DFT results

When an ordinary bond between two Si atoms with extra S close to where SiO₂ meets the (001) face of silicon (interface model 2) (1.9 Å into the Si from interface 1) is calculated with TASK (remark: one site in one model; one charge is only metastable; the same calculation in HSE06 missed its lab check), the transition level above valence band of Si (+2/+1) is -0.57 eV.